trigonal TiMo$_2$CoP$_4$ (space group No. 164)
functional: DFT-r2SCAN
reflectance (450 nm): 52 %
reflectance (550 nm): 48 %
reflectance (633 nm): 46 %
reflectance (650 nm): 46 %

monoclinic Ti$_5$MoC$_6$ (space group No. 12)
functional: DFT-r2SCAN
plasma frequency: 4.39 eV
rms Fermi velocity: 4.84 ×10⁵ m/s
resistivity times mean free path: 13.1 ×10⁻¹⁶ Ω m²
lowest plasma frequency: 3.98 eV
highest plasma frequency: 4.62 eV
resistivity times mean free path along best axis: 12.0 ×10⁻¹⁶ Ω m²

triclinic TiTaV$_2$O$_6$ (space group No. 1)
functional: r²SCAN+U
gap slope with pressure: -11.1 meV/GPa
calculated gap slope with log volume: 2.03 eV
calculated least direct gap slope with log volume: 1.12 eV
log moment slope with log volume: 0.46
hydrostatic bulk modulus: 183 GPa

UVCl6 (space group C2/m)
functional: r²SCAN+U+rVV10
electron mass (at 4° from [101]): 18 m_e